Q: What does r²SCAN give for an O atom (bonded to 2 Ga and 1 Zn; 2.37 Å from the defect) at interstitial H (charge -1; as a hydroxyl; nearest metals In at 2.6 Å, Zn at 2.6 Å, Ga at 3.0 Å, Ga at 3.0 Å and Ga at 3.1 Å) in amorphous InGaZnO4 of low density (5.24 g/cm³) (remark: such values missed their lab check; a learned potential made the glass; metals trap two of the electrons, and in HSE06 such forms are almost never as stable as charge +1)?
A: The C_Q (e²qQ/h) of ¹⁷O is -3.22 MHz and the EFG tensor asymmetry is 0.73.